| Compound | Symmetry | Case | Theory | Remark | Result |
|---|---|---|---|---|---|
| monoclinic HfO2 | P21/c | C on Hf's site, charge -4, C relaxed off the site, like an interstitial beside a vacancy, no free-carrier scattering, 1e20 defects/cm³ | r²SCAN + T-matrix and Boltzmann transport | this method missed its lab check on dopants that give free carriers; the defect's scattering is probably a little low; the host's anharmonic force constants fit less well than usual | average phonon-defect scattering rate at 1.5 THz 24 ns⁻¹; average phonon-defect scattering rate at 2 THz 84 ns⁻¹; average phonon-defect scattering rate at 3 THz 150 ns⁻¹; average phonon-defect scattering rate at 4 THz 140 ns⁻¹; average phonon-defect scattering rate at 6 THz 170 ns⁻¹; average phonon-defect scattering rate at 8 THz 180 ns⁻¹ |
| an isolated pair of neutral Sr and Lu atoms | - | lowest electronic state found, spin-unrestricted | scalar-relativistic Hartree-Fock | unlike r2SCAN's | excess of α over β electrons at an interatomic distance of 0.4 Å 3; excess of α over β electrons at an interatomic distance of 0.8 Å 3; excess of α over β electrons at an interatomic distance of 0.9 Å 3; excess of α over β electrons at an interatomic distance of 1.1 Å 5; excess of α over β electrons at an interatomic distance of 1.2 Å 3; excess of α over β electrons at an interatomic distance of 2.2 Å 1 |
| AlN glass | - | reaction Al-N + H2O → Al-OH + H-N of one molecule with one Al-N bond, at one 1.86 Å bond picked for a low product, with the attacked Al bonded to 4 N, and the leaving N to 4 Al at angles of 94°, 101° and 139° to the bond | rev-vdW-DF2 on r²SCAN+rVV10 geometries | the same calculation in r2SCAN+rVV10 missed its lab check on reaction energies; a learned potential made the glass; other bonds change too; the search is unsure in glasses with a metal; the molecule falls apart with no barrier; the attacked bond doesn't fully break | energy change on reaction, starting from the free gas and the gas-free glass (negative when favoured) -1.83 eV |
| hcp Ru | P63/mmc | vacancy-mediated germanium diffusion on the ruthenium sublattice, path: the lowest for long-range travel | RPBE | - | E_mig 1.90 eV |
| a-InGaZnO4 (low density, 5.53 g/cc) | - | In atom (with a share of the trapped electrons; neighbours O at 2.04, 2.10, 2.29 and 2.37 Å; nearest metal Ga at 2.59 Å; 1.54 Å from the defect) at an O vacancy (charge 0; the missing O was bonded to 3 In and 1 Ga; nearest metals In at 1.5 Å, Ga at 1.8 Å, In at 2.6 Å, In at 2.7 Å and Ga at 3.2 Å) | LAK ΔSCF on r²SCAN geometries | not checked against measurements; a learned potential made the glass; includes a lasting rearrangement of the glass | In 3d core-level binding energy shift relative to the In average in the defect-free film 0.00 eV |
| amorphous SiO2 surface at a coverage of 4.1 OH per nm² | - | Si atom (in C2H8NSi; bonded to 2 H and N, and to O of the surface) of the adsorbed product of the step O-SiH(NMe2)2* → O-SiH2(NMe2)* + MeN=CH2 (earlier: SiH(NMe2)3 binds at O-H and loses NMe2 as HNMe2), coverage 0.69 per nm² | PBEsol ΔSCF on r²SCAN+rVV10 geometries | not checked against measurements; one small patch, and a learned potential made the glass; the surface is metastable, as it has a lower form; the product may have lower forms | core-level Si 2p3/2 binding-energy shift (relative to Si bonded to H and 3 N in gaseous SiH(NMe2)3) 1.42 eV |
| dissociative electron attachment to gas-phase CClBr2 yielding Cl⁻ and CBr2 | - | - | PBE0-D3(BJ)//ωB97X-D3(BJ) | not checked against measurements | thermodynamic threshold energy at 0 K -0.35 eV |
| reaction Ni(iPr-amd)2* → Ni(CH3CH(CH2)NC(CH3)NCH(CH3)CH3)(iPr-amd)* + H* on Al/Ni-terminated NiAl(110) precovered with 8.5 H per nm² | - | 1.64 nm² cell, iPr-amd: N,N'-diisopropylacetamidinate | harmonic transition-state theory on r²SCAN+rVV10//rev-vdW-DF2 | the same calculation in rev-vdW-DF2 missed its lab check on clean surfaces' barriers; any barrier to entering the layer is left out; may be too fast, as any rise to the separated fragments isn't counted | log10 of the reactive sticking coefficient at 300 °C, neglecting site blocking by the layer -8.6 |
| SrPdTl2 | Cmcm | r2SCAN structure, axes a < c < b | PBEsol | - | product of bulk resistivity and electron mean free path for current along a, with constant mean free path 13.2 ×10⁻¹⁶ Ω m²; product of bulk resistivity and electron mean free path for current along b, with constant mean free path 17.7 ×10⁻¹⁶ Ω m²; (ρ₀λ)_c, constant mean free path 16.8 ×10⁻¹⁶ Ω m²; resistivity-mean free path product ρλ in the constant-λ approximation (from the orientationally averaged conductivity) 15.7 ×10⁻¹⁶ Ω m² |
| gaseous PbOCl | - | name: chlorooxolead | ωB97M-V//ωB97X-D3(BJ) | - | O 2p AO contribution to the ionized MO (vertical ionization) 48 %; Cl 3p AO contribution to the ionized MO (vertical ionization) 20 %; Pb 6s AO contribution to the ionized MO (vertical ionization) 14 %; Pb 6p AO contribution to the ionized MO (vertical ionization) 14 %; r_rms of the orbital vacated on vertical ionisation 2.0 angstrom |
| Al2O3 glass | - | reaction Al-O + H2S → Al-SH + H-O of one molecule with one Al-O bond, at one 1.88 Å bond picked for a low transition state and for a low product, with the attacked Al bonded to 5 O, and the leaving O to 3 Al at angles of 94° and 131° to the bond | PBE0-D3(BJ) on r²SCAN+rVV10 geometries | a learned potential made the glass; the attacked bond doesn't fully break; a higher saddle may lie on the way | calculated HOMO–LUMO gap of the transition-state cell at Γ 6.14 eV |
| silicon (100)-(2×1) with a single fluorine on each dimer atom | - | etch step F(g) → F (on its neighbour Si), with the surface's Si-Si parted (the first reaction of F• near the Si-Si back bond of (*Si)2(*SiF)SiF), 1.18 nm² cell | rev-vdW-DF2//r²SCAN+rVV10 | not checked against measurements; its electronic state is in doubt | energy of reaction, separated reactants to product -3.55 eV |
| In2O3 in the amorphous phase | - | O atom (bonded to 3 In; 1.78 Å from the defect) at interstitial H (charge -1; as a hydroxyl; nearest metals In at 2.9 Å, In at 2.9 Å, In at 2.9 Å, In at 3.0 Å and In at 3.0 Å) | r2SCAN | not checked against measurements; a learned potential made the glass; it may ionize in a larger cell; metals trap two of the electrons, and in HSE06 such forms are almost never as stable as charge +1; includes a lasting rearrangement of the glass; without the cell's charged background, about 0.2 eV higher per unit of positive charge; with the core hole its sign may differ | ΔE_B(O 1s, initial state) with respect to the pristine-film O average 0.05 eV; change in the atom's initial-state O 1s binding energy on introducing the defect 0.17 eV |
| 1,2,4-triazole adsorbed on bare W(110) | - | coverage 0.88 per nm², intact | r²SCAN+rVV10 | - | net Bader charge of the adsorbate -1.19 e; work function shift upon adsorption -0.71 eV |
| *CH3CH2CH2CH → *CH3CH2CH2C + *H on theta-CuAl2(001) (Al-terminated) | - | - | rev-vdW-DF2 | not checked against measurements | ΔE_rxn (species adsorbed separately) 0.39 eV |
| wurtzite AlN with Y on 33.3% of the cation sites | - | stress-free, one quasi-random Al32Y16N48 cell, single domain | r2SCAN | not checked against measurements | elastic stiffness C11 255 GPa; elastic stiffness C12 130 GPa; elastic stiffness C13 120 GPa; elastic stiffness C33 227 GPa; elastic stiffness C44 77 GPa |
| gaseous MnO2F | - | name: fluorodioxomanganese | ωB97M-V//ωB97X-D3(BJ) | a ground state's spin is unsure | energy of the relaxed anion relative to the anion at the neutral geometry -0.39 eV |
| anatase TiO2 co-doped with 1 Bi and 1 Ta on Ti sites per 8 formula units | - | lowest arrangement found, stress-free, space group P1, the ideal anatase cell's axes a ≤ b | PBEsol | not checked against measurements; the cell is polar, so this may be a frozen ferroelectric's response; includes local shifts around the defects | ionic polarization calculated from formal charges 5.6 μC/cm² |
| monolayer SnS2 on a polar monolayer of α-In2Se3-type Ga2Se3 | - | 1×1 on 1×1 cells, the polar layer strained to fit, the polar layer's dipole towards SnS2, which lies on its fourfold side | optB86b-vdW | not checked against measurements; rough, as the gap is nearly or fully closed | interlayer binding energy 21.23 meV Å⁻²; spacing of the atomic planes bounding the van der Waals gap 3.070 angstrom |
| AlSb | F-43m | intrinsic SF on (111), under 2% compressive biaxial strain in the plane | PBEsol on r²SCAN geometries | not checked against measurements | fault energy per unit area 12.6 mJ/m² |
| anatase TiO2 co-doped with 2 Al on Ti and 2 Cl on O sites per 8 formula units | - | lowest arrangement found, stress-free, space group P-1 | r²SCAN+rVV10 | not checked against measurements | mean bond distance around Al 1.838 angstrom; shortest Al–ligand distance 1.773 angstrom; effective number of nearest neighbors around Al 4.1; maximum Al displacement from the ideal position 0.95 angstrom; mean bond distance around Ti 1.910 angstrom; shortest Ti–ligand distance 1.734 angstrom |
| β-Si3N4 | - | As_N, charge -1, spin 1/2, on the N site with 3 Si at a mean 1.74 Å, about C1 symmetry, nucleus: Si with 4 N at 1.72 to 1.80 Å and 1 Si at 2.44 Å, 2.44 Å from the atom with the most spin | PBEsol on HSE06 geometries | this charge is never the stable one; the isotropic part lacks core polarization | Si-29 contact hyperfine constant -38.9 MHz; b(²⁹Si) (A∥ = a + 2b) -16.2 MHz |
| gas-phase abstraction NbH3Cp2 + OH → NbH2Cp2 + H2O | - | - | ωB97X-D3(BJ) | - | ΔS_r(T = 298 K, P = 1 bar) 14.3 J/(mol K); zero-point energy correction to the reaction enthalpy 7.6 kJ mol⁻¹ |
| initially bare Cu(111), after adsorbing 6.1 O per nm² | - | 0.66 nm² cell | r²SCAN+rVV10 | this method missed its lab check on level shifts | work function Φ 6.45 eV; modification-induced work function change, ΔΦ 1.50 eV |